First-principles data

DFT-PBEsol predicts that CsRb₂Au₃Sb₂ (R3̄m, No. 166) (in the CsK₂Au₃Sb₂ lattice) has a strong-absorption onset (α = 10 μm⁻¹) of 1.503 eV, a reflectivity at 589 nm of 43.78 %, a real refractive index (589 nm) of 3.702, an imaginary part of the refractive index at 589 nm of 2.056, a real refractive index (193 nm) of 1.277 and an imaginary part of the refractive index at 193 nm of 1.379.